Calculated properties

formula & symmetry & method & calculated electronic band gap [eV] \\
\hline
PtVB5As2P4O26 & P2 & HSE06 & 2.33 \\
Pt$_2$Ga & No. 225 & r2SCAN & 0.00 \\
ferrielectric CuInP$_2$S$_6$ & - & r2SCAN+rVV10 & 1.92 \\
PtI$_2$ & No. 64 & HSE06 & 0.44 \\